Computed values

crystal & space group & case & theory & result \\
\hline
CaYPd$_4$Au$_2$ intermetallic & #123 & wavelength: 633, thickness: 10 & r2SCAN meta-GGA & chroma C* 4; share of sunlight that a flat surface absorbs 46 %; transmittance of daylight through a film 10 nm thick 23 %; width of the hyperbolic range of photon energy 0.00 eV; contrast of the reflectance between polarisations at 633 nm 11 points \\
sodium nickel fluoride (Na$_2$NiF$_6$) & #150 & - & r2SCAN meta-GGA & electronic permittivity 2.28; lowest optical vibration at Γ 29 cm⁻¹; highest vibration at Γ, with the longitudinal shift 688 cm⁻¹ \\